{"formula": "an extra N atom in amorphous Ta50N32O18", "case": "mean over cells", "xc": "r2SCAN on a learned potential's geometries", "remark": "a learned potential made the glass; too high, as those sites weren't relaxed in DFT", "median energy of its other sites above the most stable [eV]": 4.07}